Simulation summary

## an In dangling bond (backed by two P and one O) with Ge in place of the In near the interface of Al2O3 on In-terminated InP(001), 0.4 Å into the InP from interface 1, the upper cation-terminated (001) face of InP against Al2O3
HISS results
remark: one site in one model; includes a wider rearrangement of the stack; a hybrid's energy for a metal is a doubtful reference; not checked against measurements
passivation reaction energy (negative if exothermic) exchanging atoms with Ge and tetragonal In (Fermi level at mid-gap of InP): 1.01 eV